[DFT-PBEsol] KSbS₂ in C2/c: direction-averaged optical dielectric constant = 5.885, long-wavelength refractive index n_∞ averaged over polarisation directions = 2.426
[DFT-PBEsol] La₂ScAlO₆ in Cm: direction-averaged optical dielectric constant = 3.955, long-wavelength refractive index n_∞ averaged over polarisation directions = 1.989